{"formula": "Ca2Ge3O8", "sg": "C2/m", "xc": "r2SCAN shifted to the HSE06 gap", "energy at which direct absorption first reaches 1 per micrometre [eV]": 5.46, "calculated absorption onset energy minus bandgap [eV]": 0.40, "energy at which direct absorption first reaches 10 per micrometre [eV]": 6.37, "α at 589 nm (direct transitions only) [per μm]": 0.00, "ideal PCE at 0.5 μm absorber thickness (direct transitions only) [%]": 0.0}
{"formula": "HgAgLi2F6", "sg": "P1", "xc": "r2SCAN shifted to the HSE06 gap", "energy at which direct absorption first reaches 1 per micrometre [eV]": 2.92, "calculated absorption onset energy minus bandgap [eV]": 0.08, "energy at which direct absorption first reaches 10 per micrometre [eV]": 2.96, "α at 589 nm (direct transitions only) [per μm]": 0.00, "ideal PCE at 0.5 μm absorber thickness (direct transitions only) [%]": 4.0}
{"formula": "SbCl3F2", "sg": "I-4", "xc": "r2SCAN+rVV10 shifted to the HSE06 gap", "energy at which direct absorption first reaches 1 per micrometre [eV]": 3.48, "calculated absorption onset energy minus bandgap [eV]": 0.12, "energy at which direct absorption first reaches 10 per micrometre [eV]": 4.95, "α at 589 nm (direct transitions only) [per μm]": 0.00, "ideal PCE at 0.5 μm absorber thickness (direct transitions only) [%]": 1.2}
{"formula": "SrNa4Cl6", "sg": "Cmcm", "xc": "r2SCAN shifted to the HSE06 gap", "energy at which direct absorption first reaches 1 per micrometre [eV]": 6.58, "calculated absorption onset energy minus bandgap [eV]": 0.09, "energy at which direct absorption first reaches 10 per micrometre [eV]": 7.23, "α at 589 nm (direct transitions only) [per μm]": 0.00, "ideal PCE at 0.5 μm absorber thickness (direct transitions only) [%]": 0.0}
{"formula": "BaCu2F8", "sg": "C2", "xc": "r2SCAN shifted to the HSE06 gap", "energy at which direct absorption first reaches 1 per micrometre [eV]": 3.55, "calculated absorption onset energy minus bandgap [eV]": 0.13, "energy at which direct absorption first reaches 10 per micrometre [eV]": 3.55, "α at 589 nm (direct transitions only) [per μm]": 0.00, "ideal PCE at 0.5 μm absorber thickness (direct transitions only) [%]": 1.0}
{"formula": "C15H10N2O", "sg": "P-1", "xc": "r2SCAN+rVV10 shifted to the HSE06 gap", "energy at which direct absorption first reaches 1 per micrometre [eV]": 3.95, "calculated absorption onset energy minus bandgap [eV]": 0.07, "energy at which direct absorption first reaches 10 per micrometre [eV]": 4.01, "α at 589 nm (direct transitions only) [per μm]": 0.00, "ideal PCE at 0.5 μm absorber thickness (direct transitions only) [%]": 0.1}
{"formula": "NiKPO4", "sg": "R-3", "xc": "r2SCAN+U shifted to the HSE06 gap", "energy at which direct absorption first reaches 1 per micrometre [eV]": 5.58, "calculated absorption onset energy minus bandgap [eV]": 0.00, "energy at which direct absorption first reaches 10 per micrometre [eV]": 5.74, "α at 589 nm (direct transitions only) [per μm]": 0.00, "ideal PCE at 0.5 μm absorber thickness (direct transitions only) [%]": 0.0}
{"formula": "C6H8BaO10S2", "sg": "P-1", "xc": "r2SCAN+rVV10 shifted to the HSE06 gap", "energy at which direct absorption first reaches 1 per micrometre [eV]": 4.39, "calculated absorption onset energy minus bandgap [eV]": 0.06, "energy at which direct absorption first reaches 10 per micrometre [eV]": 4.57, "α at 589 nm (direct transitions only) [per μm]": 0.00, "ideal PCE at 0.5 μm absorber thickness (direct transitions only) [%]": 0.0}
{"formula": "ZrAg2Br6", "sg": "R-3", "xc": "r2SCAN+rVV10 shifted to the HSE06 gap", "energy at which direct absorption first reaches 1 per micrometre [eV]": 3.03, "calculated absorption onset energy minus bandgap [eV]": 0.09, "energy at which direct absorption first reaches 10 per micrometre [eV]": 3.09, "α at 589 nm (direct transitions only) [per μm]": 0.00, "ideal PCE at 0.5 μm absorber thickness (direct transitions only) [%]": 4.1}
{"formula": "MnTe2O5", "sg": "P42/nbc", "xc": "r2SCAN+U shifted to the HSE06 gap", "energy at which direct absorption first reaches 1 per micrometre [eV]": 4.19, "calculated absorption onset energy minus bandgap [eV]": 1.00, "energy at which direct absorption first reaches 10 per micrometre [eV]": 4.93, "α at 589 nm (direct transitions only) [per μm]": 0.00, "ideal PCE at 0.5 μm absorber thickness (direct transitions only) [%]": 0.1}
{"formula": "Al2BaBr8", "sg": "P2/c", "xc": "r2SCAN+rVV10 shifted to the HSE06 gap", "energy at which direct absorption first reaches 1 per micrometre [eV]": 5.74, "calculated absorption onset energy minus bandgap [eV]": 0.28, "energy at which direct absorption first reaches 10 per micrometre [eV]": 6.32, "α at 589 nm (direct transitions only) [per μm]": 0.00, "ideal PCE at 0.5 μm absorber thickness (direct transitions only) [%]": 0.0}
{"formula": "Nd2H2SeS", "sg": "P-3m1", "xc": "r2SCAN shifted to the HSE06 gap", "remark": "4f levels left out", "energy at which direct absorption first reaches 1 per micrometre [eV]": 2.76, "calculated absorption onset energy minus bandgap [eV]": 0.00, "energy at which direct absorption first reaches 10 per micrometre [eV]": 3.61, "α at 589 nm (direct transitions only) [per μm]": 0.00, "ideal PCE at 0.5 μm absorber thickness (direct transitions only) [%]": 7.5}